[MS-B86bl] PtTe5 (100) surface (Cmmm, No. 65), 8.2 Å thick film: vacuum work function = 4.62 eV
[r2SCAN] FePt2Ni6 (001) surface (C2/m, No. 12), 14.4 Å thick film: average nearest-neighbor distance = 2.456 Å, film thickness (nucleus to nucleus) = 13.41 Å, shortest interatomic distance = 2.428 Å
[r²SCAN+D4] In3Al2P5 (Cm, No. 8): volume = 23.3 Å³/atom
[HSEsol] wurtz-kesterite Ag2ZnSiS4, Sb-on-S substitution (Sb_{S}) (site 2 of 4), site fraction 1/16: calculated largest eigenvalue gap in the neighborhood of the Fermi level = 1.034 eV, calculated E_LUMO − E_HOMO = 1.034 eV, net spin magnetisation per cell = 1 μ_B, maximum local spin moment = 0.257 μ_B; vs lab value: undoped Ag2ZnSiS4 (Pc): optical gap = 3.28 eV
[r2SCAN] LiB6C (Amm2), neutral B vacancy (site 2 of 5), 64-atom cell: average displacement of first-nearest-neighbor atoms away from the defect site = 0.035 Å, maximum host-atom displacement Δr_max = 0.187 Å
[r2SCAN] MgCuP (P6_3/mmc, No. 194): unit cell dimension a = 3.900 Å, c-axis lattice parameter = 7.050 Å
[r²SCAN+rVV10] Co3Cu4 (11-20) surface (R3m, No. 160), 6.2 Å thick film: electronic density of states near the Fermi level (within about 0.2 eV) = 0.525 states/eV per atom, spin polarisation of the electronic states near the Fermi level = -43.26 %, maximum local spin moment = 2.119 μ_B
[PBEsol] SrLaAgIn (F-43m): electronic density of states near the Fermi level (within about 0.2 eV) = 0.741 states/eV per atom, mean carrier speed at the Fermi energy = 4.049 10⁵ m/s, G_VRH = 17.88 GPa, VRH Young's modulus = 47.28 GPa, stiffness matrix element C11 = 57.08 GPa, stiffness matrix element C12 = 38.03 GPa
[r2SCAN] Y2PdGa (P4/mmm, No. 123): volume = 22.1 Å³/atom
[r2SCAN] Ba5As2 (P-1), neutral Ba vacancy (4-fold site), 28-atom cell: electronic density of states near the Fermi level (within about 0.4 eV) = 0.826 states/eV per atom
[r2SCAN] Ga2AlAs3 (P3m1, No. 156), neutral vacancy on the Ga sublattice (V_{Ga}) (site 1 of 4), 36-atom supercell, elemental reference states (remark: doubtful): E_f = 3.73 eV
[HSE06] Cd8AlZn15S24 (P3m1): calculated largest eigenvalue gap in the neighborhood of the Fermi level = 2.419 eV, calculated E_LUMO − E_HOMO = 0.000 eV
[TM] NiSn2 (010) surface (Pnma, No. 62), 4.0 Å thick film: vacuum work function = 4.49 eV
[OFR2] Ti2Nb8Ge3Si3 (P1, No. 1), neutral interstitial H atom (H_{i}), 32-atom supercell, elemental reference states (remark: doubtful: it includes the strain energy of another functional's geometry): E_f = -0.35 eV
[PET-MAD-S 1.6 (machine-learned potential)] Ti3Ga2N (001) surface (P4_132, No. 213), 10.2 Å thick film: surface energy σ = 2.11 J/m²
[PBEsol] Mo2Ru3Ni3 (P-6m2), Ag substituting for Ru, 1 in 9: electronic density of states near the Fermi level (within about 0.4 eV) = 0.826 states/eV per atom